r²SCAN+rVV10 gives the reaction [C5H8N]* + Hf(NMe2)4 → NMe2* + [C5H8N]Hf(NMe2)3* (Hf(NMe2)4 = tetrakis(dimethylamido)hafnium) at a full inhibitor layer of pentanenitrile (bound by BuCN → C5H8N* + ½ H2; 2.7 per nm²) on clean W(110) (A = 1.48 nm² per cell) a shorter reacting Hf-N distance at the transition state of 2.37 Å, a longer of the two reacting Hf-N distances at the TS of 2.73 Å and a d(N–W) of the reacting pair at the TS of 2.38 Å.